## K2S2O7 in C2/c
r2SCAN meta-GGA results
average on-site force constant of K: 39 N/m
average on-site force constant of S: 1249 N/m
average on-site force constant of O: 380 N/m